{"compound": "ordered Ge0.5Si0.5O2", "space_group": "#31", "system": "+1.5% shear strain between [001] and [100]", "method": "DFT-LDA", "harmonic average of the effective mass of holes over crystal directions [m0]": 1.260}
{"compound": "Li4TaBiNb2O12", "space_group": "#146", "system": "+3% uniaxial strain along [0001], other dimensions held", "method": "r²SCAN+D3(BJ)", "electron effective mass m* [m0]": 2.44}